amorphous In-Ga-Zn oxide (In:Ga:Zn = 2:1:2), O atom (of a hydroxyl; neighbours Zn at 1.96 Å (which has 4 O), Zn at 2.01 Å (4 O), In at 2.28 Å (6 O); H at 0.981 Å; 0.98 Å from the defect) at interstitial H (charge +1; as a hydroxyl; nearest metals Zn at 2.5 Å, Zn at 2.5 Å, Ga at 2.5 Å, In at 2.7 Å and In at 3.2 Å)
functional: r²SCAN ΔSCF
remark: a learned potential made the glass; without the cell's charged background, about 0.2 eV higher per unit of positive charge
O 1s chemical shift in binding energy, referenced to the average of all O sites in the defect-free film: 1.89 eV

In-Ga-Zn oxide (amorphous, 1:4:1 metal atomic ratio), Ga atom (bonded to 4 O; 3.24 Å from the defect) at interstitial H (charge -1; as a hydroxyl; nearest metals Ga at 2.5 Å, In at 2.7 Å, In at 2.8 Å, In at 3.2 Å and Ga at 3.2 Å)
functional: LAK on r²SCAN geometries
remark: such values missed their lab check; a learned potential made the glass; metals trap two of the electrons, and in HSE06 such forms are almost never as stable as charge +1
nuclear quadrupole coupling constant C_Q of ⁷¹Ga: 22.2 MHz

Cu (space group Fm-3m), solute Au on the (111) surface, unreconstructed, with the B step (close-packed, with a triangular microfacet), on the vicinal (332) surface with terraces 11.7 Å wide, one Au per 7.6 Å of step, with Au as an adatom on the terrace, in an hcp hollow
functional: DFT (PBEsol)
remark: not checked against measurements; on a coarse k-mesh
site energy referenced to the most favourable on-terrace adatom site: 0.00 eV

reaction Al(CH3CH(CH2)CH3)* → Al* + CH3CH(CH2)CH3* on Al/Cu-terminated θ-CuAl2(101)
functional: rev-vdW-DF2
remark: this method puts whole depositions too far uphill
reaction energy E_rxn, non-interacting separate adsorbates: 0.06 eV

(101) surface of α-cristobalite SiO2 with a single-silanol density of 4.9 nm⁻², surface O atom (bonded to Si, and to Ir of the adsorbate; 0.4 Å below the adsorbate-free surface's top heavy atom) beside the adsorbed product of the step O-H* + Ir(MeCp)(chd) → O-Ir(chd)* + MeCpH (chd = 1,3-cyclohexadiene), coverage = 0.61/nm2
functional: PBEsol ΔSCF on r²SCAN+rVV10 geometries
remark: its lab check passed, but had no case like this; the product may have lower forms
BE(O 1s) relative to E_vac of the surface prior to adsorption (single-line experimental calibration): 536.95 eV
binding energy offset of the oxygen 1s photoemission peak from the substrate's own peak: -1.00 eV

monocation [Co(CH2N5)(OH)(H2O)4]⁺ in water solution, octahedral, singlet, ligand bound by 1 ring N; ligand, in any protonation state: 5-aminotetrazolate
functional: B3LYP-D4/C-PCM with no outer waters
remark: a structure keeps a stray imaginary mode
Co-N(ring) coordination bond length: 1.882 Å
cobalt–hydroxide bond length: 1.837 Å
shortest Co–OH2 bond length: 1.933 Å
longest Co–OH2 bond length: 1.996 Å

reaction WO2Cl2* + Si* → WO2Cl* + SiCl* on Si-terminated tetragonal WSi2(112) precovered with 12.9 O per nm², slab cell with a surface area of 1.24 nm²
functional: r²SCAN+rVV10//rev-vdW-DF2
remark: the same calculation in rev-vdW-DF2 missed its lab check on clean surfaces' barriers; the surface itself rearranges; the layer rearranges into a higher form than its reference, and a lower one may exist; an adsorbed state may be short-lived; the barrier may be far too high, as the path may not begin at the reactant's lowest pose; may include a further rebuilding of the surface; only an estimate, as no saddle converged
ETS − E(separately adsorbed products): 4.56 eV

clean (111) surface of iridium, band of the Zn-C stretch of CH2 bonded to C and Zn (one mode per cell) at the reacting site after the step ZnEt2 → ZnEt* + Et*, 1.0 nm² per periodic cell
functional: rev-vdW-DF2
remark: not checked against measurements; the product may have lower forms
out-of-plane IR intensity per cell: 2.0 km/mol

a free-standing (-111) film of 6 cation layers cut from monoclinic (P21/c) HfO2, with 2 H2O taken up on each face per 44 Å² cell
functional: r²SCAN+rVV10
remark: not checked against measurements
eff. coordination no., cation layer 1 from the surface, avg. of both faces: 6.5
eff. coordination no., cation layer 2 from the surface, avg. of both faces: 6.8
eff. coordination no., cation layer 3 from the surface, avg. of both faces: 6.7

polar o-HfO2 with 6.25% of the cations replaced by Y and 1.56% of the O sites left vacant as compensation, (001) film, -3% biaxial strain, Hf30Y2O63 SQS cell, homogeneous polarization switching via Pbcm with O crossing the cation planes
functional: DFT-LDA
remark: the same calculation in r2SCAN+rVV10 missed its lab check; real films switch at far lower fields
Ec,int from the path's maximum slope, forward direction: 20.8 MV/cm
intrinsic coercive field from the maximum slope of the switching path, backward: 19.9 MV/cm

non-crystalline Ga-Zn oxide of metal composition Ga:Zn = 2:1, O atom (of a hydroxyl; neighbours Ga at 1.85 Å (which has 4 O), Ga at 2.09 Å (5 O); H at 0.987 Å; 0.99 Å from the defect) at interstitial H (charge +1; as a hydroxyl; nearest metals Ga at 2.3 Å, Ga at 2.4 Å, Ga at 2.6 Å, Zn at 2.6 Å and Zn at 3.0 Å)
functional: r²SCAN with a full core hole
remark: such values missed their lab check; a learned potential made the glass
change in oxygen K-edge X-ray absorption onset energy from that of the same atom without the defect: 1.10 eV
shift in the center of gravity of the O K-edge absorption relative to the same atom without the defect: 0.38 eV

aq. H2O2 oxidation of Al(OH)2(H2O)-PH2 (Al-P bond, AlP cluster model), 3 extra explicit H2O, [etchant] = 1 M, multistep oxidation pathway
functional: DLPNO-CCSD(T)/CBS//B3LYP-D4 plus ωB97M-V/SMD solvation
remark: this method missed its lab check; B3LYP-D4 and ωB97M-V disagree, so the saddle may be misplaced; the metal has fewer neighbors than in many solids, so may react far more easily than its film; the metal may hold too few waters; ωB97M-V's barriers on metals are below measured ones
largest free energy barrier at 25 °C measured from the reactants or any preceding minimum: 60.3 kJ/mol
log₁₀(k_TST/s⁻¹) per bond (25 °C, [etchant] = 1 M): 2.2

substitutional C on the Si site near the SiO2/4H-SiC(1-100) interface, 5.6 Å into the 4H-SiC from interface 2, at a site bonded to 4 C, Fermi level at the VBM of 4H-SiC, against graphite and Si
functional: HISS
remark: one site in one model; not checked against measurements
formation energy for a defect charge of 0: 4.20 eV

clean (0001) surface of ruthenium, band of the antisymmetric C-H stretch of CH3 bonded to three Ru (2 modes per cell) at the reacting site after the step OMe* → O* + CH3* (earlier: OMe is adsorbed alone), 1.0 nm² per periodic cell
functional: rev-vdW-DF2
remark: the product may have lower forms
mean bond distance of the stretching bonds: 1.125 Å

(2×1) Si0.5Ge0.5(100) with one hydrogen atom chemisorbed on each atom of the surface dimers, etch step (*Ge)SiH3 + *Ge-H → *Ge + *Ge + SiH4(g) (SiH4 leaving, with a neighbour's H; once the site has reacted with 2 H2), Si site with initial Si-H bond lengths of 1.48, 1.48 and 1.49 Å and Si-Ge of 2.39 Å, cleavage of the 2.39 Å bond, 1.22 nm² surface cell
functional: r²SCAN+rVV10
remark: one random arrangement of the alloy
Δμz per cell (TS − initial surface, z pointing out of the surface): 0.10 e Å
charge q on the reacting Si at the TS geometry by Hirshfeld partitioning: 0.29 e
charge q on the reacting H at the TS geometry by Hirshfeld partitioning: -0.08 e

the aqueous cleavage of the Hf-N bond of Hf(NH2)3-NHHf(NH2)3 (a cluster model of a nitrogen-rich nitride of Hf) by HF2⁻, 3 further explicit waters, etchant at 1 mol/L, a path on which the metal first binds the new group
functional: LC-ωPBE-D3(BJ)/SMD//B3LYP-D4
remark: this method missed its lab check; the metal has fewer neighbors than in many solids, so may react far more easily than its film; the metal may hold too few waters; ωB97M-V's barriers on metals are below measured ones; forms with a further bridge, which can be much lower, were left out
log₁₀(k_TST/s⁻¹) per bond (25 °C, [etchant] = 1 M): 5.1

monoclinic Ga2O3, (Ca(Ga) + Zr(Ga)) complex, charge +1, spin 1/2, on the Ga site with 6 O at a mean 2.00 Å and the Ga site with 6 O at a mean 2.00 Å, about C1 symmetry, nucleus: Ga with 6 O at 1.93 to 2.07 Å, 2.07 Å from the atom with the most spin
functional: DD-PBE0 on HSE06 geometries
nuclear quadrupole coupling constant (NQCC) of gallium-69: 15.3 MHz
Voronoi spin population of the atom: -0.005 electrons

non-crystalline In-Ga oxide of metal composition In:Ga = 1:2, O atom (neighbours Ga at 1.84 Å (which has 4 O), Ga at 1.92 Å (3 O), In at 2.11 Å (5 O); 2.52 Å from the defect) at an O vacancy holding one H (charge -1; as H on metal; the missing O was bonded to 1 In and 2 Ga; nearest metals Ga at 1.8 Å, In at 2.1 Å, Ga at 2.4 Å, In at 3.0 Å and Ga at 3.6 Å)
functional: LAK on r²SCAN geometries
remark: such values missed their lab check; a learned potential made the glass; it may ionize in a larger cell; metals trap two of the electrons, and in HSE06 such forms are almost never as stable as charge +1
C_Q (e²qQ/h) of ¹⁷O: 3.88 MHz
electric-field-gradient (EFG) asymmetry η: 0.09

non-crystalline Ga-Zn oxide of metal composition Ga:Zn = 1:1, Ga atom (with a share of the trapped electrons; neighbours O at 1.86, 1.97 and 2.11 Å; nearest metal Zn at 2.59 Å; 1.55 Å from the defect) at an O vacancy (charge 0; the missing O was bonded to 2 Ga and 1 Zn; nearest metals Ga at 1.6 Å, Zn at 1.7 Å, Ga at 2.8 Å, Zn at 3.0 Å and Ga at 3.2 Å)
functional: LAK on r²SCAN geometries
remark: such values missed their lab check; a learned potential made the glass
nuclear quadrupole coupling constant C_Q of ⁷¹Ga: -31.6 MHz
electric-field-gradient (EFG) asymmetry η: 0.64

non-crystalline In-Zn oxide of metal composition In:Zn = 5:1, metal with a share of the trapped electrons at interstitial H (charge -1; with two electrons trapped on metals)
functional: HSE06 on r²SCAN geometries
remark: such values missed their lab check, which had only other elements; a learned potential made the glass; most sites may ionize in a larger cell; some sites aren't minima in HSE06; most sites include a lasting rearrangement of the glass; most sites are probably less stable than at charge +1
44-site mean of the magnitude of C_Q = eQV_zz/h for In-115 where the atom in question is In: 270 MHz
minimum magnitude of the ¹¹⁵In quadrupolar coupling constant C_Q over 44 In sites: 89 MHz
¹¹⁵In C_Q magnitude (max. of 44 In sites): 449 MHz
variability (1 SD) in the magnitude of the ¹¹⁵In QCC (C_Q) across 44 In-occupied sites: 96 MHz
absolute value of C_Q(¹¹⁵In), averaged over the 13 sites with 3-fold oxygen coordination: 361 MHz
absolute value of C_Q(¹¹⁵In), averaged over the 17 sites with 4-fold oxygen coordination: 216 MHz

ZnInGaO4 (space group R3m, rhombohedral), Ce(In), ordered model, q = +1, n_def = 1×10²⁰ cm⁻³, without phonon-carrier scattering
functional: r²SCAN + T-matrix and Boltzmann transport
remark: this method missed its lab check on dopants that give free carriers; the defect's scattering is probably a little low; the real, disordered material conducts heat much less well
average inverse relaxation time for phonon-defect scattering at 0.5 THz (force-constant change ΔK only): 0.0095 ns⁻¹
average inverse relaxation time for phonon-defect scattering at 1 THz (force-constant change ΔK only): 0.13 ns⁻¹
average inverse relaxation time for phonon-defect scattering at 1.5 THz (force-constant change ΔK only): 0.67 ns⁻¹
average inverse relaxation time for phonon-defect scattering at 2 THz (force-constant change ΔK only): 2.5 ns⁻¹
average inverse relaxation time for phonon-defect scattering at 3 THz (force-constant change ΔK only): 33 ns⁻¹
average inverse relaxation time for phonon-defect scattering at 4 THz (force-constant change ΔK only): 36 ns⁻¹

H3PO4-mediated Si–O bond scission in the SiO2 model cluster Si(OH)3-OSiH3 in water, explicit solvation by 3 further H2O, 1 mol dm⁻³ etchant, by an associative mechanism
functional: ωB97M-V/SMD//B3LYP-D4
remark: this method missed its lab check
ΔGRC relative to isolated reactants (T = 25 °C): 15.0 kJ/mol

zinc-blende SiC, F(C), net charge +2, 1 unpaired e⁻, 1E20 defects/cc, free-carrier scattering omitted
functional: PBEsol (partly with r²SCAN force constants) + T-matrix and Boltzmann transport
remark: the same calculation in r2SCAN missed its lab check on dopants that give free carriers; the defect's scattering is probably a little low; leaves out scattering by the defect's spin or reorientation; may not be converged in the phonon mesh; from a small supercell, whose images affect the defect strongly; rough, as an atom is too loosely held to be harmonic
LTC at 300 K with the defect modelled solely by changes in interatomic force constants: 181 W/(m K)

wurtzite AlN (space group P6_3mc, hexagonal), (Hf(Al) + V(Al)) complex, charge +1, spin 3/2, about Cs symmetry, nucleus: Al with 4 N at 1.85 to 1.89 Å, 3.82 Å from the atom with the most spin, mean of 2 alike
functional: HSE06 hybrid DFT
remark: the ground state is unsure; the isotropic part lacks core polarization
²⁷Al isotropic hyperfine coupling constant: -8.67 MHz
b(²⁷Al) = (A∥ − A_iso)/2: 0.49 MHz

hexagonal La2O3, Fe(La), M_tot = 4 μ_B at q = -1, M_tot = 3 μ_B at q = -2
functional: HSE06 hybrid DFT
remark: it has rearranged away from the named sites; one vibration describes it poorly; the host also self-traps holes; such values missed their lab check
PL FWHM (0 K, hole capture, initial charge -2): 0.37 eV

Ge(111) surface with each topmost Ge atom bonded to one H atom, etch step (*Ge)GeH3 + *Ge-H → *Ge + *Ge + GeH4(g) (GeH4 leaving, with a neighbour's H; once the site has reacted with 2 H2), A_cell = 1.25 nm²
functional: r²SCAN+rVV10
remark: not checked against measurements; may include the relief of strain in an etched pit
ΔEr with products still adsorbed: 0.83 eV

amorphous In-Ga oxide (In:Ga = 1:5), O atom (bonded to 3 Ga; 2.78 Å from the defect) at an O vacancy (charge 0; the missing O was bonded to 1 In and 2 Ga; nearest metals Ga at 1.4 Å, In at 1.7 Å, Ga at 2.6 Å, Ga at 3.5 Å and Ga at 3.5 Å)
functional: HSE06 on r²SCAN geometries
remark: such values missed their lab check; a learned potential made the glass; includes a lasting rearrangement of the glass
C_Q (e²qQ/h) of ¹⁷O: 4.83 MHz

elementary step cyclo[CH(SiH)CHCHCHCH]* → cyclo[CH(Si)CHCHCHCH]* + H* on tetragonal MoSi2(110) with mixed Mo/Si termination
functional: r²SCAN+rVV10//rev-vdW-DF2
remark: the same calculation in rev-vdW-DF2 missed its lab check
Ea from the adsorbed reactant: 0.67 eV

otherwise H-terminated Si(001)-(2×1) with rebonded SB steps, reaction C2H4(g) → C2H4* (addition to dangling bonds; one C atom bonds to each site) at the two atoms of the upper terrace's last dimer (bare Si and bare Si), in-plane supercell area 4.73 nm²
functional: r²SCAN+rVV10
bond length d_C–Si in the reaction product (shorter of two new bonds): 1.93 Å
longer of the two new C-Si bond distances in the product: 1.94 Å

perovskite-type BaTiO3 in which lanthanum replaces 1 of the barium atoms and aluminum replaces 1 of the titanium atoms in 8 formula units, one quasi-random realization, no residual stress
functional: HSE06 on r²SCAN+rVV10 geometries
remark: not checked against measurements
formation energy relative to 0.875 perovskite BaTiO3 + 0.125 perovskite LaAlO3: 92.5 meV per formula unit

CoAl (space group Pm-3m, cubic), free-standing [110] nanowire (d = 1.74 nm), 84 atoms per unit cell, composition Al42Co42
functional: DFT (PBEsol)
average change in bond distances from the unrelaxed bulk cut to the optimized geometry: -0.5 %
largest center-to-center distance between atoms across the nanowire: 16.7 Å

product complex of the gas-phase reaction CoCp2 + C6H5OH → Co(OC6H5)Cp + CpH, doublet; second reactant: a molecular model of a phenolic hydroxyl; surface modeled: an oxidised carbon mask, or a resist
functional: ωB97M-V//ωB97X-D3(BJ)
remark: not checked against measurements
relative enthalpy at 298 K (vs. separated reactants): 30.2 kJ/mol